Simulation summary

vdW-DF-C09 run on Mo2 O8 Zr1 in No. 164, +1% uniaxial strain along [1-100] finished: electron band mass = 0.78 mₑ
PBEsol+D3 run on C6H6N2O2 in Pna21, at 2 GPa finished: electron band mass = 2.46 mₑ
DFT-PBEsol run on In2O3 in C2/m, +3% biaxial strain in the (001) plane, other dimensions held finished: electron band mass = 0.11 mₑ; vs observed: unstrained In2O3 (Ia-3): electron mass 0.3 m_e (crystalline)
DFT-r2SCAN run on Y2Si2O7 in P21/m, +2% biaxial strain in the (001) plane finished: electron band mass = 0.49 mₑ
DFT (LDA) run on Al1 H5 Na2 in No. 123, +3.6% biaxial strain in the (110) plane finished: electron band mass = 0.42 mₑ
TASK run on CsRb2Ag3As2 in R-3m, -3% biaxial strain in the (0001) plane finished: electron band mass = 0.33 mₑ
DFT-PBEsol run on K1 La1 O6 Sn2 in No. 123, +2.4% uniaxial strain along [100] finished: electron band mass = 0.20 mₑ
DFT-r2SCAN run on ordered InBr0.8I0.2 in No. 12, +3.6% shear strain between [001] and [010] finished: electron band mass = 0.29 mₑ